- (101) surface of α-cristobalite SiO2 with 4.9 Q³ silanols/nm², band of the Si-O stretch of OH bonded to Mg and Si (3 modes per cell) at the reacting site after the step Mg-O-H* + HfCl4 → Mg-O-HfCl3* + HCl (earlier: MgCp2 binds at O-H and loses Cp as CpH, then H2O replaces the grafted group's Cp with OH, releasing CpH), slab model with a cell area of 1.6 nm²: r²SCAN+rVV10 (remark: such values missed their lab check in r2SCAN+rVV10; the product may have lower forms) harmonic wavenumber of the band's lowest mode 879 cm-1, harmonic wavenumber of the band's highest mode 902 cm-1, harmonic wavenumber (as seen by a field normal to the surface) 899 cm-1, harmonic wavenumber (as seen by a field parallel to the surface) 883 cm-1